Be2Mg2Se3Te in R3m, -2% [1-100] uniaxial strain by GGA-PBEsol → volume 23 Å^3/atom
Pt3S2Se4 in P3m1 by rVV10 → C44 27.26 GPa, νH 0.248
ZnLaPt in P4/nmm by r²SCAN → electronic density of states near the Fermi level (within about 0.2 eV) 0.608 states/eV per atom, free-carrier plasma energy averaged over all directions 4.495 eV, intraband plasma frequency ωp (E ∥ ab) 5.186 eV, c-axis Drude plasma frequency 2.614 eV, (ρλ)_avg over directions 13.92 10⁻¹⁶ Ω m², ρλ perpendicular to the c-axis 10.60 10⁻¹⁶ Ω m²
V2GaN in R-3m by PET-OMat-S (machine-learned potential) → lowest optical phonon frequency at Γ (imaginary shown as negative) 117.7 1/cm
AsLa3P4Sc2 in Immm by SevenNet-l3i5 (machine-learned potential) → volume 24 Å^3/atom
Al3AsSb2 in P3m1 by WC → computed bandgap 0.4 eV
NbNiSi in Imma by GGA-PBEsol → lowest optical phonon frequency at Γ (imaginary shown as negative) 139.4 1/cm, λe-ph 0.239, electronic mean free path ℓ at 300 K 6.362 nm
AgInMgTe3 in Cm by optPBE-vdW (remark: doubtful: the gap is so narrow that the bands may be inverted) → harmonic mean of the directional hole effective masses 0.647 mₑ
AlGa2InP4 in P-42m, (001) biaxial strain, ε = +1% by GGA-PBEsol (remark: doubtful) → ε(0) 13
F6NS2Sb in C2/m, 3 GPa by PET-OMat-S+D3(BJ) (machine-learned potential) (remark: without LO-TO splitting) → highest Γ-point phonon frequency 1527 1/cm
YZrAu2Ge2 in P3m1 by PBEsol+SOC → electronic density of states near the Fermi level (within about 0.2 eV) 0.568 states/eV per atom
LaBiO4 in I41/a by GGA-PBEsol (remark: doubtful: the cell is unstable against strain in DFT) → C11 176.7 GPa, C12 121.9 GPa, C13 67.26 GPa, C33 156.5 GPa, C44 21.05 GPa
Rb2Zn2OSe2 in C2/m, -1% uniaxial strain along [100] by GGA-PBEsol → lowest optical phonon frequency at Γ (imaginary shown as negative) 68.31 1/cm, average electronic part of the relative permittivity 4.916, directionally averaged long-wavelength refractive index 2.217
Ga3Rh2Ru in P4/mmm by LDA (VWN) → electronic density of states near the Fermi level (within about 0.2 eV) 0.299 states/eV per atom
CoRu5Ta2 in I4/mmm by GGA-PBEsol → volume 14 Å^3/atom
SrBaZnN2 in I4mm by SevenNet-l3i5 (machine-learned potential) → C44 13.08 GPa, νH 0.330, polycrystalline longitudinal sound velocity 3.923 km s⁻¹, transverse acoustic velocity vT in polycrystalline form 1.978 km s⁻¹, ΘD (elastic) 237.5 K
Co2LaMgP2 in P-3m1 by N12 → volume 15 Å^3/atom
CsI5Li3Rb in Cm by r²SCAN → bulk elastic modulus 12 GPa
RhTi2 in I4/mmm, (100) biaxial strain, ε = +0.5% by HSE06 → electronic density of states near the Fermi level (within about 0.2 eV) 0.331 states/eV per atom, mean Fermi velocity ⟨vF⟩ 5.415 10⁵ m/s, strain energy per atom 0.823 meV atom⁻¹, mean in-plane stress (negative in compression) 1.769 GPa
BaSrLaTaO6 in R3 by MACE-MPA-0 (machine-learned potential) → polycrystalline shear modulus in the Voigt-Reuss-Hill approximation 49.11 GPa, Hill-averaged Young's modulus 129.1 GPa, highest Gamma-point phonon wavenumber of the calculated cell 731.9 1/cm, formation energy referenced to the R-3 phases of Ba2LaTaO6 and Sr2LaTaO6 5.563 meV atom⁻¹, νH 0.314, polycrystalline longitudinal sound velocity 5.248 km s⁻¹
Al6Pt in C2/m by HSE06 → formation energy per atom -0.3 eV atom⁻¹
AgPdSc2 in P4/mmm by r2SCAN+SOC → electronic density of states near the Fermi level (within about 0.2 eV) 0.743 states/eV per atom, mean Fermi velocity ⟨vF⟩ 5.027 10⁵ m/s
In2ZrF6 in C2/m, -1% uniaxial strain along [100] by r²SCAN → unit-cell parameter a 6.802 Å, b lattice parameter 7.631 Å, avg. NN distance rNN 2.123 Å, smallest first-neighbour distance of indium 2.498 Å, longest In bond length in the first coordination shell 2.564 Å
Al2NP in Pmm2 by GGA-PBEsol → volume 14 Å^3/atom